Calculated properties

Task: estimate the TASK result for an As vacancy near the heterointerface of Al0.25Ga0.75As grown pseudomorphically on GaAs(001) (in GaAs, 3.5 Å from interface 1, bonded to 4 Ga atoms) (remark: one site in one model; a metastable level in HSE06; the defect moves or rebonds away from this site; not converged with the cell's size; the same calculation in HSE06 missed its lab check).
Answer: transition level above valence band of GaAs (-1/-2) 1.00 eV and transition level above valence band of GaAs (-2/-3) 0.57 eV

Task: estimate the TASK result for a near-interfacial As vacancy in the Al2O3/GaAs(001) heterostructure (Ga-terminated substrate) (4.7 Å into the GaAs from interface 1, the upper cation-terminated (001) face of GaAs against Al2O3, site bonded to 4 Ga) (remark: one site in one model; a metastable level in HSE06; the same calculation in HSE06 missed its lab check).
Answer: transition level above valence band of GaAs (+1/0) 0.58 eV and transition level above valence band of GaAs (0/-1) 0.67 eV